1. HfW4N5 (R-3m): r2SCAN density 15.66 g/cm3, energy relative to the most stable decomposition products 577 meV/atom, E_coh 6.50 eV atom⁻¹, density of states at the Fermi level 0.43 per eV per atom